First-principles data

We ran SevenNet-l3i5 (machine-learned potential) on BaLiCu2 in R3m and found that its lowest zone-center optical phonon frequency (negative if imaginary) is 58.65 1/cm.
When Cs2AcLaS3O in Pm is calculated with MACE-MPA-0+D3(BJ) (machine-learned potential), the lowest zone-center optical phonon frequency (negative if imaginary) is 34.22 1/cm.
When CsNaMg2Sb2 in P-3m1 is calculated with r²SCAN, the lowest zone-center optical phonon frequency (negative if imaginary) is 47.55 1/cm.
When ordered In$_{0.8}$Al$_{0.2}$P$_{0.8}$As$_{0.2}$ in I$\bar{4}$m2 (under an applied pressure of 1 GPa) is calculated with PET-OMAD-S (machine-learned potential), the lowest zone-center optical phonon frequency (negative if imaginary) is 46.01 1/cm.
When Al$_3$Ni$_5$ in Cmmm (+1% isotropic strain within the (100) plane) is calculated with HSE, the lowest zone-center optical phonon frequency (negative if imaginary) is 118.2 1/cm.
When BaPdZnIn in R3m is calculated with r²SCAN, the lowest zone-center optical phonon frequency (negative if imaginary) is 58.98 1/cm.
When ordered Hg$_{0.5}$Zn$_{0.5}$Te in R3m is calculated with r²SCAN, the lowest zone-center optical phonon frequency (negative if imaginary) is 27.43 1/cm, the Tr(κ$_L$)/3 at room temperature is 1.857 W m⁻¹ K⁻¹, the in-plane (⊥ c) lattice thermal conductivity at room temperature is 2.039 W m⁻¹ K⁻¹ and the direction-averaged lattice contribution to the thermal conductivity at room temperature with every element isotopically pure is 1.873 W m⁻¹ K⁻¹.
When SnPbBa$_2$Se$_3$S in Pm (+2% axial strain in the [001] direction) is calculated with GGA-PBEsol, the lowest zone-center optical phonon frequency (negative if imaginary) is 35.67 1/cm.
We ran PET-OMat-S (machine-learned potential) on Mg2YNi2 in I4/mmm and found that its lowest zone-center optical phonon frequency (negative if imaginary) is 103.8 1/cm.
When ordered In$_{0.2}$Sc$_{0.2}$Al$_{0.6}$N in R3m (-2.4% axial strain in the [0001] direction) is calculated with r²SCAN, the lowest zone-center optical phonon frequency (negative if imaginary) is 69.84 1/cm, the mean high-frequency relative permittivity is 5.211, the n$_∞$ (orientational average) is 2.283 and the optical birefringence (extraordinary minus ordinary) is -0.051.
When ZnBaO$_2$ in P3$_1$21 (uniaxial ε_[1$\bar{1}$00] = -3%, ε$_⊥$ = 0) is calculated with HSE, the lowest zone-center optical phonon frequency (negative if imaginary) is 72.78 1/cm.
We ran r²SCAN on CaRbSbI$_6$ in P312 and found that its lowest zone-center optical phonon frequency (negative if imaginary) is 16.75 1/cm.
When NiSi in P6$_3$/mmc is calculated with PET-OMat-S (machine-learned potential), the lowest zone-center optical phonon frequency (negative if imaginary) is 162.6 1/cm.
When Y4MgAg in P4/mmm is calculated with MACE-MPA-0 (machine-learned potential), the lowest zone-center optical phonon frequency (negative if imaginary) is 55.71 1/cm.
We ran SevenNet-l3i5 (machine-learned potential) on AlNiCoNb in F$\bar{4}$3m and found that its lowest zone-center optical phonon frequency (negative if imaginary) is -45.44 1/cm.
When Pt$_2$Si in I4/mmm (-1% axial strain in the [001] direction) is calculated with HSE, the lowest zone-center optical phonon frequency (negative if imaginary) is 146.7 1/cm.